Computed values

rock salt GaN with Zn on 12.5% of the cation sites and Si on 12.5% of the cation sites, stress-free, one quasi-random Ga36Zn6Si6N48 cell
functional: HSE06 on r2SCAN+rVV10 geometries
remark: the same calculation in r2SCAN+rVV10 missed its lab check
E − Ewz: 874.8 meV per formula unit